TS geometry for migration of atomic phosphorus into the RuAl(100) surface terminated by Al, 1.4 P atoms/nm², between its most stable site on the surface and that 2.15 to 4.3 Å deep / rev-vdW-DF2 (remark: the saddle leads to a state with a displaced host atom) / maximum relaxation distance of any host atom 1.01 Å / elastic energy of the host crystal 4.03 eV
As dangling-bond defect (two As–Ga back bonds, one As–Al) in the interfacial region of Al₂O₃ on As-terminated GaAs(001), 1.0 Å into the GaAs from interface 2, the lower As-terminated (001) face of GaAs against Al2O3, total charge 0, reaction: As• + NH3 → As-NH2 + H / LC-ωPBE + transition-state theory with a kT/h prefactor (remark: one path at one site in one model; the released atom ends up bonded, not free; not checked against measurements) / lg(kf/s⁻¹), ZPE-corrected, at 125 °C -1.5 / lg(kf/s⁻¹), ZPE-corrected, at 400 °C 4.6 / log10 kr (s⁻¹, ZPE-corrected, T = 125 °C) -7.0 / log10 kr (s⁻¹, ZPE-corrected, T = 400 °C) 1.4
proton-transfer transition state of the gas-phase ligand exchange ScBr₃ + CH₃C(O)OH → Sc(CH₃C(O)O)Br₂ + HBr, singlet path / ωB97X-D3(BJ) / r_Sc–Br (breaking bond) 2.69 Å / Sc-Br Mayer bond order (breaking bond) 0.51 / r_H–O (breaking bond) 1.44 Å / H-O Mayer bond order (breaking bond) 0.17 / forming Sc–O bond length 2.08 Å / BO_Mayer(Sc–O) of the forming bond 0.88
clean (111) surface of germanium in its 2×2 adatom reconstruction, reaction Si4H10(g) → Si2H5* + Si2H5* (dissociative adsorption; Si2H5 goes to the Ge rest atom and Si2H5 to the Ge adatom) at an adatom and the nearest rest atom (bare Ge and bare Ge), 1.66 nm² cell / HSE06-D3(BJ)//r2SCAN+rVV10 (remark: r2SCAN+rVV10 missed its lab check on barriers) / ΔE‡ (from the adsorbed state) 0.67 eV / transition state energy with respect to the isolated reactants -0.23 eV / energy barrier of the reverse step 1.69 eV / Ea,overall (largest energy increase from any state to a later one) 0.67 eV
W [Pm-3n], interstitial C, most stable site, C next to 5 W, C taken from diamond / DFT-r2SCAN (remark: this method missed its lab check on heats of solution) / energy of solution ΔE_sol (ZPE not included) 1.92 eV
monoclinic HfO₂, lutetium–lutetium defect pair (LuHf–LuHf), net spin 1 μB at charge -1 and 0 μB at charge -2, in a metastable form at charge -1 / DFT-HSE06 (remark: one charge is never the lowest (negative U); the pair isn't bound at some charges; the host also self-traps holes; such energies were too low in their lab check) / vertical excitation energy from the VBM to the defect level, initial charge state -1 1.94 eV
amorphous In-Ga-Zn-O (In:Ga:Zn = 2:1:3), Ga atom (bonded to 5 O at 1.87 to 2.09 Å), defect-free, quenched sample 6 / HSE06 on r2SCAN geometries (remark: such values missed their lab check; a learned potential made the glass; the sign means little, as η is near 1) / ⁷¹Ga QCC (C_Q) -8.3 MHz
TaF₅* → TaF₄* + F* on Ta-precovered, Si-terminated TaSi₂(10-12) (17.7 Ta/nm²), 1.53 nm² cell / RPBE//rev-vdW-DF2 (remark: an adsorbed state may be short-lived; the layer has a lower arrangement that the search missed; the surface itself rearranges; a lower path, on which other bonds change too, may exist) / activation barrier relative to the adsorbed reactant 1.03 eV
the reaction Al(C2H5)2(dmap)* → Al(C2H5)2* + dmap* on Al-terminated θ-CuAl2(001), dmap: 1-dimethylamino-2-propoxide / harmonic transition-state theory on rev-vdW-DF2 (remark: this method missed its lab check on barriers; no saddle, and the path may rise further) / log10 of the rate constant of the forward reaction in s⁻¹ at 200 °C 7.1 / log10 of the rate constant of the forward reaction in s⁻¹ at 300 °C 8.2 / log10 of the rate constant of the forward reaction in s⁻¹ at 400 °C 9.1 / common logarithm of the rate constant of the back reaction in s⁻¹ per site, at 300 °C and unit coverages 9.6 / log₁₀ of the surface reaction probability per collision from the gas phase at 300 °C 0.0
the reaction Al(N(CH3)2)3* + Ti(CH3)Cl3* → Al(N(CH3)2)3Cl* + Ti(CH3)Cl2* on Al-terminated Al3Ti(110) / RPBE//rev-vdW-DF2 (remark: this method puts whole depositions too far uphill) / ΔEr (each adsorbed species calculated separately) 0.59 eV
H-covered In0.25Ga0.75N(0001), reaction H* + H* → H2(g) (recombinative desorption) at two neighbouring top atoms (Ga-H and Ga-H), H on three top atoms in four, 1.11 nm² cell / r2SCAN+rVV10 (remark: this method missed its lab check on barriers; one random arrangement of the alloy) / energy barrier 2.44 eV / reverse activation barrier measured from the adsorbed final state 0.36 eV
gaseous Cu(acac)(OH2), name: (acetylacetonato)(aqua)copper / binary-encounter-Bethe (BEB) theory on G0W0 levels//ωB97X-D3(BJ) (remark: not checked against measurements) / peak electron-impact total ionization cross section (TICS) 23.1 Å² / electron kinetic energy at the ionisation cross-section peak (E_peak) 88 eV